Computed values

Task: estimate the r2SCAN result for Ta at the Σ5 (001) twist grain boundary in fcc Rh (substituting for Rh, 2.77 solute atoms per nm²) (remark: the solute changed the boundary's structure).
Answer: shortest Ta-Rh distance 2.66 Å, Bader charge of the Ta solute 1.64 e and expansion normal to the boundary, relative to the clean one 0.05 Å